r2SCAN+rVV10 gives hexagonal Bi2In [P6/mmm, hexagonal] a nearest-neighbour Bi–Bi distance of 3.26 Å and a nearest-neighbour In–In distance of 3.32 Å.
r2SCAN predicts that hexagonal CuHfGe [P6_3/mmc, hexagonal] has a CIELAB lightness L* of 77, an a* (CIELAB colour) of 2, a CIELAB b* of 6 and a C* of 6.
r2SCAN+U+rVV10 gives monoclinic CrRbCl3 [C2/c, monoclinic] a mean Bader atomic volume of rubidium of 28.1 Å³, a mean Bader atomic volume of chromium of 11.3 Å³ and a mean Bader atomic volume of chlorine of 30.1 Å³.
r2SCAN predicts that hexagonal NiCo3 [P-6m2, hexagonal] has a CIELAB lightness L* of 86, an a* (CIELAB colour) of -2, a CIELAB b* of -1 and a C* of 2.